First-principles data

With GGA-PBEsol, we obtain for the (110) surface of ThNiSi in I41md (7.1 Å film) a surface energy of 1.7 J/m2.
Calculations on Cr₆Ti₇(101̄1) surface in R3̄m, No. 166 (8.2 Å film) with HSE06 (remark: doubtful: it includes the strain energy of another functional's geometry) yield a surface energy of 2.5 J/m2.